Formula	Space group	Theory	Mean distance between the lanthanum site and the 6 closest atoms [angstrom]
LaCuSnS3	P21/m	DFT-PBEsol	2.846
La$_2$ScZrP$_4$	P2/m, monoclinic	DFT-r2SCAN	2.958
La2InSbTe6	Cm	r2SCAN+D3(BJ)	3.211
LaMg$_2$Zn$_2$	C2/m, monoclinic	DFT-PBEsol	3.218